HSE06 on r2SCAN geometries run on amorphous InGaZnO4, Zn atom (bonded to 4 O; 3.94 Å from the defect) at interstitial H (charge +1; as a hydroxyl; nearest metals Zn at 2.2 Å, Ga at 2.4 Å, In at 2.7 Å, Ga at 2.8 Å and In at 2.9 Å) (remark: such values missed their lab check; a learned potential made the glass) finished: quadrupole coupling C_Q of ⁶⁷Zn = -13.9 MHz